At the SevenNet-l3i5 (machine-learned potential) level, TaMoGe2Si2 [C2/m] shows an E_form of -0.3 eV/atom. According to DFT (LDA), a (112̄0)-oriented rhombohedral bismuth surface (4.5 Å thick film) has a WF of 4.1 eV. When Bi (R-3m) is measured, the work function is 4.17 eV (contact potential). At the MACE-MPA-0+D3(BJ) (machine-learned potential) level, substitutional Hf on the Ti site in TiZrBa₂O₆ [No. 225] (1 out of 4) shows an energy of substitution of -1.3 eV. At the Stillinger-Weber (force field) level, a (112̄0)-oriented ZnCdSeTe surface [No. 160] (15.3 Å thick film) shows an E_surf of 0.7 J m-2. According to DFT-PBEsol, a (010)-oriented RuWO₄ surface [No. 65] (6.8 Å thick film) has an average nearest-neighbor distance ⟨dNN⟩ of 1.939 angstrom, a geometric slab thickness excluding atomic radii of 6.247 angstrom and a smallest interatomic separation of 1.930 angstrom. At the HSE06@PBE level, 3C-silicon carbide [No. 216] shows a calculated bandgap energy of 2.3 eV. As measured, SiC (F-43m) has a band gap of 2.39 eV (cubic, 300 K). At the PBE0@PBE level, BiAs₃Al₄O₁₂ [No. 160] shows a calculated bandgap energy of 5.8 eV. At the DFT-PBEsol level, substitutional Nb on the Mo site (site 2 of 4) in ordered MoS₀.₇₅Se₁.₂₅ [No. 156] (1 out of 12) (remark: doubtful: it includes the strain energy of another functional's geometry) shows an energy of substitution of -0.6 eV. At the DFT-PBEsol level, a (112̄0)-oriented PtSeTe surface [No. 156] (9.8 Å thick film) shows an average nearest-neighbor distance ⟨dNN⟩ of 2.496 angstrom, a geometric slab thickness excluding atomic radii of 7.507 angstrom and a smallest interatomic separation of 2.429 angstrom. At the SCAN level, delta-gallium selenide (remark: doubtful: it includes the strain energy of another functional's geometry) shows an E_form of -0.6 eV/atom. In the lab, GaSe (phase not stated) shows a formation enthalpy of -0.82391 eV/atom (298 K). At the HSE06@PBE level, a (112̄0)-oriented ordered Si₀.₅Ge₀.₅ surface [No. 166] (H-passivated thin film, t = 3.9 Å) shows a calculated bandgap energy of 2.8 eV. Experimentally, Si0.5Ge0.5 (alloy, amorphous) has an optical gap of 1.45 eV (film, hydrogenated a-Si,Ge:H, about 50 at.% Ge, glow discharge, Tauc plot). According to DFT-PBEsol, the (0001) surface of Mg3Sn [P63/mmc] (5.2 Å film) has a WF of 3.9 eV. According to RPBE, a (100)-oriented FeB-type titanium monosilicide surface (16.3 Å thick film) has an electronic density of states near the Fermi level (within about 0.2 eV) of 0.510 states/eV per atom. At the PW91 level, VNbTa₄C₄ [No. 12] shows an electronic density of states near the Fermi level (within about 0.4 eV) of 0.384 states/eV per atom. According to DFT-r2SCAN, substitutional Br on the Te site in LaTeCl [No. 62] (12.5% Br-doped) has an a of 8.028 angstrom, a lattice constant b of 4.495 angstrom, a lattice parameter c of 9.448 angstrom, a ⟨d⟩ from the doped site to its 13 NNs of 3.589 angstrom and a relative change in mean atomic volume of -0.843 %. At the DFT-r2SCAN level, In2BAs3 [Imm2] shows an E_form of -0.1 eV/atom. According to DFT-PBEsol, a (010)-oriented InNi₂Sb surface [No. 31] (18.3 Å thick film) has an average nearest-neighbor distance ⟨dNN⟩ of 2.538 angstrom, a geometric slab thickness excluding atomic radii of 17.51 angstrom and a smallest interatomic separation of 2.442 angstrom. According to DFT-PBEsol, As substituting for Se (site 2 of 5) in Na2Ge2Se5 [Cmcm] (1 in 20) (remark: doubtful) has an energy of substitution of 2.0 eV. At the optB88-vdW level, GeSb₂Se₂Te₂ [No. 8] shows an average volume per atom of 30 A^3/atom. According to DFT-PBE, a (100)-oriented polar orthorhombic zirconia surface (8.0 Å thick film) has a valence band maximum below the vacuum level of 7.1 eV. According to DFT-PBE, a (101̄0)-oriented W₂Ta surface [No. 164] (11.8 Å thick film) has an average nearest-neighbor distance ⟨dNN⟩ of 2.667 angstrom, a geometric slab thickness excluding atomic radii of 10.12 angstrom and a smallest interatomic separation of 2.552 angstrom. According to DFT-PBE, Cu₂Zn₃Sr [No. 191] (remark: doubtful: it includes the strain energy of another functional's geometry) has an excess enthalpy over a mechanical mixture of P6/mmm SrCu₅ and P6/mmm SrZn₅ of -15.16 meV atom⁻¹. At the HSE06@PBE level, the (100) surface of Zn2CdS3 [Cmc21] (17.8 Å film) shows a calculated bandgap energy of 3.1 eV. According to PET-OMat-S (machine-learned potential), L10 GaMn has an average volume per atom of 13 A^3/atom. At the SevenNet-l3i5 (machine-learned potential) level, Zr₃HfY₄O₁₄ [No. 166] shows a bulk modulus K of 166 GPa. According to DFT (LDA), a (100)-oriented surface of NbAs₂ (niobium diarsenide) [No. 12] (12.3 Å thick film) (remark: doubtful: it includes the strain energy of another functional's geometry) has an E_surf of 1.7 J m-2. According to DFT-PBEsol, AlNiReLu [No. 216] has a bulk modulus K of 153 GPa. According to vdW-DF-cx, WGeSi [No. 38] has an electronic density of states near the Fermi level (within about 0.4 eV) of 0.199 states/eV per atom. According to DFT-PBE, Al₂Ga₂Sb₃As [No. 8] has an average volume per atom of 28 A^3/atom. At the DFT-r2SCAN level, a (112̄0)-oriented MoNaO₂ surface [No. 166] (4.2 Å thick film) shows an electronic density of states near the Fermi level (within about 0.2 eV) of 0.515 states/eV per atom. According to HSE06@PBE, an isolated sheet of SnF₄ (tin(IV) fluoride) [No. 139] (2 ML) has a CBM depth below vacuum of 6.4 eV. According to DFT-r2SCAN, a (0001)-oriented rhombohedral antimony surface [No. 166] (7.4 Å thick film) has an average nearest-neighbor distance ⟨dNN⟩ of 2.930 angstrom, a geometric slab thickness excluding atomic radii of 5.400 angstrom and a smallest interatomic separation of 2.930 angstrom.